1. Pt₂PdSi₄ (space group R3̄m, rhombohedral), silver on the platinum site, substitution level 1/8: r2SCAN+SOC DOS within ~0.4 eV of EF 0.295 states/eV per atom
2. La₃RhPt₂Sn₃ (space group P31m, trigonal), neutral platinum interstitial, simulation box of 27 atoms: r2SCAN+SOC DOS within ~0.4 eV of EF 0.390 states/eV per atom
3. Pd₆Sn₂P (space group P31m, trigonal), arsenic on the tin site, substitution level 1/12: r2SCAN+SOC DOS within ~0.4 eV of EF 0.277 states/eV per atom
4. HfZr₂S₂Te₃Se (space group Cm, monoclinic): r2SCAN+D3(BJ) DOS within ~0.4 eV of EF 0.156 states/eV per atom, GH 19.35 GPa, Young's modulus E in the Hill approximation 46.48 GPa, Voigt-Reuss-Hill Poisson ratio ν_VRH 0.201
5. Ti₆PtSn₂ (space group P6̄2m, hexagonal), lead on the tin site, substitution level 1/6: DFT-LDA DOS within ~0.4 eV of EF 1.131 states/eV per atom
6. Hf₂Cr₃Si (space group P6₃/mmc, hexagonal): r2SCAN meta-GGA DOS within ~0.4 eV of EF 0.874 states/eV per atom
7. LaScNi2Sn2 (space group C2/m), neutral Ni vacancy, 24-atom cell: r2SCAN meta-GGA DOS within ~0.4 eV of EF 0.587 states/eV per atom
8. Ca₃Ni₂Zn₂Sb₄ (space group P3̄m1, trigonal), mercury on the zinc site, substitution level 1/6: r2SCAN meta-GGA DOS within ~0.4 eV of EF 0.523 states/eV per atom
9. Sn₂Si₅C (space group Pm, monoclinic): TM DOS within ~0.4 eV of EF 0.227 states/eV per atom
10. Au₈Ag₃In₂ (space group Cmmm, orthorhombic), germanium on the indium site, substitution level 1/4: r2SCAN+SOC DOS within ~0.4 eV of EF 0.298 states/eV per atom
11. Ti₆VSb₂ (space group P6̄2m, hexagonal), neutral antimony-on-titanium antisite defect (13-fold site), simulation box of 27 atoms: HSE06 hybrid DFT DOS within ~0.4 eV of EF 0.678 states/eV per atom
12. CdI2-type TiTe₂: BEEF-vdW DOS within ~0.4 eV of EF 0.548 states/eV per atom
13. Pt₂NiSi₄ (space group R3̄m, rhombohedral): GGA-PBEsol DOS within ~0.4 eV of EF 0.350 states/eV per atom
14. Mg₂ZrPt₃ (space group P4/mmm, tetragonal), scandium on the zirconium site, substitution level 1/4: LAK DOS within ~0.4 eV of EF 0.431 states/eV per atom
15. V4GeSiN2 (space group P-6m2), neutral He interstitial, 32-atom cell: r2SCAN meta-GGA DOS within ~0.4 eV of EF 0.685 states/eV per atom
16. Sr8AsP5 (space group I-4), Ca substituting for Sr (site 1 of 2), 12.5% Ca: HSE06 hybrid DFT DOS within ~0.4 eV of EF 0.705 states/eV per atom
17. YMo₂Si₂C (space group P4/mmm, tetragonal), neutral yttrium interstitial, simulation box of 48 atoms: DFT-LDA DOS within ~0.4 eV of EF 0.547 states/eV per atom
18. Y3AsTe2 (space group P-3m1): vdW-DF3-opt1 DOS within ~0.4 eV of EF 0.506 states/eV per atom
19. YMo6Se8 (space group R-3): GGA-PBEsol DOS within ~0.4 eV of EF 0.322 states/eV per atom
20. Cs₂NaWF₆ (space group Fm3̄m, cubic), barium on the cesium site, substitution level 1/6: r2SCAN+SOC (remark: doubtful: the average over energy may be far from the value at the Fermi level itself, and can even change the other way) DOS within ~0.4 eV of EF 0.562 states/eV per atom
21. Ca5Sn3H (space group Fmmm), Sr substituting for Ca (4-fold site), 1 in 20: HISS DOS within ~0.4 eV of EF 0.387 states/eV per atom
22. rock-salt InP (space group Fm-3m), Ni substituting for In, 1 in 16: HSE06 hybrid DFT DOS within ~0.4 eV of EF 0.318 states/eV per atom
23. Mg₄Au₂Sn (space group R3̄m, rhombohedral), indium on the tin site, substitution level 1/4: r2SCAN meta-GGA DOS within ~0.4 eV of EF 0.320 states/eV per atom
24. Co2NiCuAl4 (space group P4/mmm), neutral H interstitial, 32-atom cell: r2SCAN meta-GGA DOS within ~0.4 eV of EF 0.330 states/eV per atom, spin polarization ratio near the Fermi energy -16.83 %, total spin moment per cell 7.829 μB, largest local magnetic moment (spin contribution) 0.959 μB